Simulation summary

- polar orthorhombic (Pca21) ZrO2, (101) film at +2% biaxial strain, lowest unconstrained path found for polarization reversal in 32 formula units: HSE06 on r2SCAN+rVV10 geometries (remark: not checked against measurements; its saddle is one of uniform reversal) switching barrier E<sub>b</sub> 23.3 meV per formula unit
- wurtzite AlN with Mg on 6.25% of the cation sites and compensating vacancies on 2.08% of the N sites, stress-free, one quasi-random Al45Mg3N47 cell, lowest unconstrained path found for polarization reversal in 48 formula units: r²SCAN (remark: not checked against measurements) switching barrier E<sub>b</sub> 77.1 meV per formula unit
- polar orthorhombic (Pca21) HfO2 with La on 6.25% of the cation sites and compensating vacancies on 1.56% of the O sites, (001) film at -2% biaxial strain, one quasi-random Hf30La2O63 cell, uniform polarization reversal through the tetragonal structure: HSE06 on r2SCAN+rVV10 geometries (remark: not checked against measurements; the tetragonal structure is distorted) switching barrier E<sub>b</sub> 69.3 meV per formula unit
- wurtzite GaN with Ca on 16.7% of the cation sites and Zr on 16.7% of the cation sites, (0001) film at 0% biaxial strain, one quasi-random Ga32Ca8Zr8N48 cell, lowest unconstrained path found for polarization reversal in 48 formula units: GGA-PBEsol (remark: not checked against measurements) switching barrier E<sub>b</sub> 63.0 meV per formula unit
- wurtzite AlN co-doped with Ca (16.7% of cation sites) and Hf (16.7% of cation sites), (0001)-oriented film at +3% biaxial strain, single Al<sub>32</sub>Ca<sub>8</sub>Hf<sub>8</sub>N<sub>48</sub> special quasirandom structure, lowest unconstrained polarization-switching path found for 48 formula units: r2SCAN+rVV10 (remark: not checked against measurements) switching barrier E<sub>b</sub> 36.7 meV per formula unit
- wurtzite Al<sub>0.67</sub>Sc<sub>0.33</sub>N co-doped with Zn (2.08% of cation sites) and Hf (2.08% of cation sites), zero stress, single Al<sub>30</sub>Sc<sub>16</sub>HfZnN<sub>48</sub> SQS, homogeneous polarization switching via the nonpolar h-BN-like phase: GGA-PBEsol (remark: not checked against measurements) switching barrier E<sub>b</sub> 44.8 meV per formula unit, relative energy of the reversed state (initial state = 0, dopants not redistributed) 6.0 meV per formula unit, half of the polarisation reversal 2P_s along the c-axis 105.3 μC cm⁻²